{"compound": "amorphous indium gallium oxide with an atomic In:Ga ratio of 1:5", "system": "Ga atom (neighbours O at 1.80, 1.84 and 1.91 Å; nearest metal Ga at 2.77 Å; 1.78 Å from the defect) with the most spin in its sphere at an O vacancy (charge +1; the missing O was bonded to 3 Ga; nearest metals Ga at 1.7 Å, Ga at 1.8 Å, Ga at 2.3 Å, Ga at 2.7 Å and Ga at 3.4 Å)", "method": "LAK on r2SCAN geometries", "remark": "not checked against measurements; a learned potential made the glass; the structure isn't a minimum in HSE06; the isotropic part lacks core polarization; this form is never the stable one in HSE06", "isotropic component of the ⁶⁹Ga hyperfine coupling tensor [MHz]": 1408, "⁶⁹Ga principal hyperfine coupling (smallest in magnitude) [MHz]": 1348, "intermediate-magnitude ⁶⁹Ga A-tensor principal component [MHz]": 1351, "largest-magnitude ⁶⁹Ga A-tensor principal component [MHz]": 1524}
{"compound": "amorphous Ga2O3", "system": "Ga atom (neighbours O at 1.86, 1.96, 1.97, 2.03, 2.13 and 2.22 Å; nearest metal Ga at 2.93 Å; 3.04 Å from the defect) at interstitial H (charge 0; as H on metal; nearest metals Ga at 1.8 Å, Ga at 2.3 Å, Ga at 2.7 Å, Ga at 3.0 Å and Ga at 3.0 Å)", "method": "LAK on r2SCAN geometries", "remark": "a learned potential made the glass; the isotropic part lacks core polarization; this form is never the stable one in HSE06", "isotropic component of the ⁶⁹Ga hyperfine coupling tensor [MHz]": -18.0, "⁶⁹Ga principal hyperfine coupling (smallest in magnitude) [MHz]": -16.9, "intermediate-magnitude ⁶⁹Ga A-tensor principal component [MHz]": -17.9, "largest-magnitude ⁶⁹Ga A-tensor principal component [MHz]": -19.1}
{"compound": "amorphous Ga-Zn oxide (Ga:Zn = 5:1)", "system": "Ga atom (neighbours O at 1.85, 1.91 and 1.92 Å; nearest metal Zn at 2.86 Å; 1.73 Å from the defect) with the most spin in its sphere at an O vacancy holding two H (charge +1; as H2; the missing O was bonded to 3 Ga; nearest metals Ga at 1.7 Å, Ga at 2.6 Å, Ga at 2.8 Å, Ga at 2.9 Å and Ga at 3.4 Å)", "method": "HSE06 on r2SCAN geometries", "remark": "not checked against measurements; a learned potential made the glass; this method's Ga and In couplings were 30 to 70% too small in two measured radicals; the isotropic part lacks core polarization; this form is never the stable one in HSE06", "isotropic component of the ⁶⁹Ga hyperfine coupling tensor [MHz]": 4131, "⁶⁹Ga principal hyperfine coupling (smallest in magnitude) [MHz]": 4045, "intermediate-magnitude ⁶⁹Ga A-tensor principal component [MHz]": 4046, "largest-magnitude ⁶⁹Ga A-tensor principal component [MHz]": 4302}
{"compound": "amorphous In-Ga-Zn-O (In:Ga:Zn = 1:3:2)", "system": "Ga atom (neighbours O at 1.89, 1.90 and 1.91 Å; nearest metal Zn at 2.99 Å; 1.64 Å from the defect) with the most spin in its sphere at an O vacancy (charge +1; the missing O was bonded to 1 In, 1 Ga and 2 Zn; nearest metals Ga at 1.6 Å, Zn at 1.9 Å, Zn at 2.3 Å, In at 2.7 Å and Ga at 3.5 Å)", "method": "DFT (r2SCAN)", "remark": "not checked against measurements; a learned potential made the glass; this method's Ga and In couplings were 30 to 70% too small in two measured radicals; the isotropic part lacks core polarization; this form is never the stable one in HSE06", "isotropic component of the ⁶⁹Ga hyperfine coupling tensor [MHz]": 2740, "⁶⁹Ga principal hyperfine coupling (smallest in magnitude) [MHz]": 2664, "intermediate-magnitude ⁶⁹Ga A-tensor principal component [MHz]": 2667, "largest-magnitude ⁶⁹Ga A-tensor principal component [MHz]": 2890}
{"compound": "amorphous gallium zinc oxide with an atomic Ga:Zn ratio of 1:1", "system": "Ga atom (neighbours O at 1.82, 1.92 and 1.92 Å; nearest metal Zn at 3.06 Å; 1.77 Å from the defect) with the most spin in its sphere at an O vacancy (charge +1; the missing O was bonded to 2 Ga and 1 Zn; nearest metals Ga at 1.8 Å, Zn at 2.2 Å, Ga at 2.9 Å, Zn at 2.9 Å and Ga at 3.2 Å)", "method": "LAK on r2SCAN geometries", "remark": "not checked against measurements; a learned potential made the glass; the isotropic part lacks core polarization; this form is never the stable one in HSE06", "isotropic component of the ⁶⁹Ga hyperfine coupling tensor [MHz]": 2749, "⁶⁹Ga principal hyperfine coupling (smallest in magnitude) [MHz]": 2669, "intermediate-magnitude ⁶⁹Ga A-tensor principal component [MHz]": 2669, "largest-magnitude ⁶⁹Ga A-tensor principal component [MHz]": 2908}
{"compound": "amorphous In-Ga oxide (In:Ga = 2:1)", "system": "Ga atom (neighbours O at 1.85, 1.90, 1.93, 1.94 and 2.02 Å; nearest metal In at 3.02 Å; 2.66 Å from the defect) at interstitial H (charge 0; as H on metal; nearest metals In at 2.1 Å, Ga at 2.7 Å, In at 2.8 Å, In at 3.2 Å and Ga at 3.2 Å)", "method": "LAK on r2SCAN geometries", "remark": "a learned potential made the glass; the structure isn't a minimum in HSE06; the isotropic part lacks core polarization; this form is never the stable one in HSE06", "isotropic component of the ⁶⁹Ga hyperfine coupling tensor [MHz]": -45.1, "⁶⁹Ga principal hyperfine coupling (smallest in magnitude) [MHz]": -43.4, "intermediate-magnitude ⁶⁹Ga A-tensor principal component [MHz]": -44.7, "largest-magnitude ⁶⁹Ga A-tensor principal component [MHz]": -47.3}
{"compound": "amorphous In-Ga-Zn-O (In:Ga:Zn = 1:4:1)", "system": "Ga atom (neighbours O at 1.85, 1.86, 1.86 and 1.87 Å; nearest metal Ga at 3.09 Å; 2.93 Å from the defect) at interstitial H (charge 0; as H on metal; nearest metals Zn at 1.7 Å, Zn at 1.8 Å, Ga at 2.9 Å, Ga at 3.0 Å and In at 3.1 Å)", "method": "HSE06 on r2SCAN geometries", "remark": "a learned potential made the glass; the structure isn't a minimum in HSE06; this method's Ga and In couplings were 30 to 70% too small in two measured radicals; the isotropic part lacks core polarization; this form is never the stable one in HSE06", "isotropic component of the ⁶⁹Ga hyperfine coupling tensor [MHz]": -26.3, "⁶⁹Ga principal hyperfine coupling (smallest in magnitude) [MHz]": -25.5, "intermediate-magnitude ⁶⁹Ga A-tensor principal component [MHz]": -26.2, "largest-magnitude ⁶⁹Ga A-tensor principal component [MHz]": -27.1}
{"compound": "InGaZnO4 in the amorphous state", "system": "Ga atom (neighbours O at 1.82, 1.84, 1.85 and 1.92 Å; nearest metal In at 3.03 Å; 2.58 Å from the defect) at interstitial H (charge 0; as H on metal; nearest metals Zn at 1.8 Å, Ga at 2.5 Å, Ga at 2.6 Å, Ga at 2.8 Å and Zn at 2.9 Å)", "method": "LAK on r2SCAN geometries", "remark": "a learned potential made the glass; the structure isn't a minimum in HSE06; the isotropic part lacks core polarization; this form is never the stable one in HSE06", "isotropic component of the ⁶⁹Ga hyperfine coupling tensor [MHz]": -39.3, "⁶⁹Ga principal hyperfine coupling (smallest in magnitude) [MHz]": -38.0, "intermediate-magnitude ⁶⁹Ga A-tensor principal component [MHz]": -38.6, "largest-magnitude ⁶⁹Ga A-tensor principal component [MHz]": -41.3}
{"compound": "amorphous In-Ga-Zn oxide (In:Ga:Zn = 1:1:2)", "system": "Ga atom (neighbours O at 1.79, 1.81 and 1.82 Å; nearest metal In at 2.85 Å; 1.85 Å from the defect) with the most spin in its sphere at an O vacancy (charge +1; the missing O was bonded to 1 In and 2 Ga; nearest metals Ga at 1.8 Å, In at 2.3 Å, Ga at 3.0 Å, Zn at 3.1 Å and Ga at 3.4 Å)", "method": "HSE06 on r2SCAN geometries", "remark": "not checked against measurements; a learned potential made the glass; it may ionize in a larger cell; this method's Ga and In couplings were 30 to 70% too small in two measured radicals; the isotropic part lacks core polarization; this form is never the stable one in HSE06", "isotropic component of the ⁶⁹Ga hyperfine coupling tensor [MHz]": 1132, "⁶⁹Ga principal hyperfine coupling (smallest in magnitude) [MHz]": 1081, "intermediate-magnitude ⁶⁹Ga A-tensor principal component [MHz]": 1083, "largest-magnitude ⁶⁹Ga A-tensor principal component [MHz]": 1233}
{"compound": "amorphous gallium zinc oxide with an atomic Ga:Zn ratio of 1:2", "system": "Ga atom (neighbours O at 1.84, 1.85 and 1.91 Å; nearest metal Ga at 2.96 Å; 1.61 Å from the defect) with the most spin in its sphere at an O vacancy (charge +1; the missing O was bonded to 1 Ga and 3 Zn; nearest metals Ga at 1.6 Å, Zn at 2.3 Å, Zn at 2.4 Å, Zn at 2.5 Å and Ga at 3.5 Å)", "method": "DFT (r2SCAN)", "remark": "not checked against measurements; a learned potential made the glass; this method's Ga and In couplings were 30 to 70% too small in two measured radicals; the isotropic part lacks core polarization; this form is never the stable one in HSE06", "isotropic component of the ⁶⁹Ga hyperfine coupling tensor [MHz]": 1825, "⁶⁹Ga principal hyperfine coupling (smallest in magnitude) [MHz]": 1754, "intermediate-magnitude ⁶⁹Ga A-tensor principal component [MHz]": 1756, "largest-magnitude ⁶⁹Ga A-tensor principal component [MHz]": 1965}
{"compound": "amorphous In-Ga-Zn-O (In:Ga:Zn = 2:1:2)", "system": "Ga atom (neighbours O at 1.83, 1.85 and 1.88 Å; nearest metal Zn at 2.83 Å; 1.68 Å from the defect) with the most spin in its sphere at an O vacancy (charge +1; the missing O was bonded to 1 In, 1 Ga and 1 Zn; nearest metals Ga at 1.7 Å, Zn at 2.0 Å, In at 2.1 Å, In at 3.3 Å and Zn at 3.4 Å)", "method": "DFT (r2SCAN)", "remark": "not checked against measurements; a learned potential made the glass; the structure isn't a minimum in HSE06; this method's Ga and In couplings were 30 to 70% too small in two measured radicals; the isotropic part lacks core polarization; this form is never the stable one in HSE06", "isotropic component of the ⁶⁹Ga hyperfine coupling tensor [MHz]": 1129, "⁶⁹Ga principal hyperfine coupling (smallest in magnitude) [MHz]": 1076, "intermediate-magnitude ⁶⁹Ga A-tensor principal component [MHz]": 1076, "largest-magnitude ⁶⁹Ga A-tensor principal component [MHz]": 1236}
{"compound": "amorphous In-Ga-Zn-O (In:Ga:Zn = 1:3:6)", "system": "Ga atom (neighbours O at 1.82, 1.88 and 1.90 Å; nearest metal Zn at 2.90 Å; 1.72 Å from the defect) with the most spin in its sphere at an O vacancy (charge +1; the missing O was bonded to 2 Ga and 1 Zn; nearest metals Ga at 1.7 Å, Ga at 1.7 Å, Zn at 2.0 Å, Zn at 3.1 Å and Zn at 3.5 Å)", "method": "DFT (r2SCAN)", "remark": "not checked against measurements; a learned potential made the glass; this method's Ga and In couplings were 30 to 70% too small in two measured radicals; the isotropic part lacks core polarization; this form is never the stable one in HSE06", "isotropic component of the ⁶⁹Ga hyperfine coupling tensor [MHz]": 2631, "⁶⁹Ga principal hyperfine coupling (smallest in magnitude) [MHz]": 2552, "intermediate-magnitude ⁶⁹Ga A-tensor principal component [MHz]": 2554, "largest-magnitude ⁶⁹Ga A-tensor principal component [MHz]": 2785}
{"compound": "amorphous gallium zinc oxide with an atomic Ga:Zn ratio of 1:5", "system": "Ga atom (neighbours O at 1.84, 1.86, 1.86 and 1.87 Å; nearest metal Zn at 3.00 Å; 4.69 Å from the defect) at an O vacancy (charge +1; the missing O was bonded to 1 Ga and 2 Zn; nearest metals Zn at 1.5 Å, Zn at 1.8 Å, Ga at 2.9 Å, Zn at 3.0 Å and Zn at 3.5 Å)", "method": "HSE06 on r2SCAN geometries", "remark": "not checked against measurements; a learned potential made the glass; it may ionize in a larger cell; this method's Ga and In couplings were 30 to 70% too small in two measured radicals; the isotropic part lacks core polarization; this form is never the stable one in HSE06", "isotropic component of the ⁶⁹Ga hyperfine coupling tensor [MHz]": 169, "⁶⁹Ga principal hyperfine coupling (smallest in magnitude) [MHz]": 162, "intermediate-magnitude ⁶⁹Ga A-tensor principal component [MHz]": 163, "largest-magnitude ⁶⁹Ga A-tensor principal component [MHz]": 182}
{"compound": "amorphous gallium zinc oxide with an atomic Ga:Zn ratio of 2:1", "system": "Ga atom (neighbours O at 1.81, 1.81, 1.92 and 1.93 Å; nearest metal Zn at 2.85 Å; 3.94 Å from the defect) at an O vacancy (charge +1; the missing O was bonded to 2 Ga and 1 Zn; nearest metals Zn at 1.6 Å, Ga at 1.7 Å, Ga at 2.7 Å, Ga at 3.2 Å and Ga at 3.5 Å)", "method": "HSE06 on r2SCAN geometries", "remark": "not checked against measurements; a learned potential made the glass; this method's Ga and In couplings were 30 to 70% too small in two measured radicals; the isotropic part lacks core polarization; this form is never the stable one in HSE06", "isotropic component of the ⁶⁹Ga hyperfine coupling tensor [MHz]": -8.3, "⁶⁹Ga principal hyperfine coupling (smallest in magnitude) [MHz]": -7.9, "intermediate-magnitude ⁶⁹Ga A-tensor principal component [MHz]": -8.4, "largest-magnitude ⁶⁹Ga A-tensor principal component [MHz]": -8.7}
{"compound": "amorphous In-Ga-Zn-O (In:Ga:Zn = 4:2:3)", "system": "Ga atom (neighbours O at 1.81, 1.86 and 1.92 Å; nearest metal In at 2.92 Å; 1.68 Å from the defect) with the most spin in its sphere at an O vacancy (charge +1; the missing O was bonded to 1 In, 1 Ga and 1 Zn; nearest metals Ga at 1.7 Å, Zn at 1.9 Å, In at 2.1 Å, In at 3.2 Å and Ga at 3.3 Å)", "method": "LAK on r2SCAN geometries", "remark": "not checked against measurements; a learned potential made the glass; the isotropic part lacks core polarization; this form is never the stable one in HSE06", "isotropic component of the ⁶⁹Ga hyperfine coupling tensor [MHz]": 2317, "⁶⁹Ga principal hyperfine coupling (smallest in magnitude) [MHz]": 2241, "intermediate-magnitude ⁶⁹Ga A-tensor principal component [MHz]": 2242, "largest-magnitude ⁶⁹Ga A-tensor principal component [MHz]": 2470}
{"compound": "amorphous In-Ga-Zn-O (In:Ga:Zn = 4:1:1)", "system": "Ga atom (neighbours O at 1.83, 1.84, 1.84 and 1.89 Å; nearest metal Zn at 2.98 Å; 2.34 Å from the defect) at interstitial H (charge 0; as H on metal; nearest metals Zn at 1.8 Å, Zn at 2.3 Å, Zn at 2.3 Å, Ga at 2.3 Å and Ga at 2.5 Å)", "method": "DFT (r2SCAN)", "remark": "a learned potential made the glass; the structure isn't a minimum in HSE06; this method's Ga and In couplings were 30 to 70% too small in two measured radicals; the isotropic part lacks core polarization; this form is never the stable one in HSE06", "isotropic component of the ⁶⁹Ga hyperfine coupling tensor [MHz]": -47.6, "⁶⁹Ga principal hyperfine coupling (smallest in magnitude) [MHz]": -45.7, "intermediate-magnitude ⁶⁹Ga A-tensor principal component [MHz]": -47.9, "largest-magnitude ⁶⁹Ga A-tensor principal component [MHz]": -49.3}